compound, system, method, remark, result
gas-phase ligand-exchange reaction Mo(CH2CHCH2)4 + Zn(C2H5)2 → Mo(CH2CHCH2)3(C2H5) + Zn(CH2CHCH2)(C2H5), -, ωB97M-V on a saddle from the learned potential OrbMol-v2, not checked against measurements; DFT didn't confirm this saddle, singlet TS electronic energy with respect to the isolated reactants 112.2 kJ/mol
reaction of gaseous PtH(CH3)(cod) with AlH3 to give PtH2(cod) and AlH2(CH3), "cod: 1,5-cyclooctadiene", PW6B95-D3(BJ) on a saddle from the learned potential OrbMol-v2, not checked against measurements; DFT didn't confirm this saddle, electronic energy of the transition state for step 2 of 2 on the singlet pathway relative to the separated reactants -94.6 kJ/mol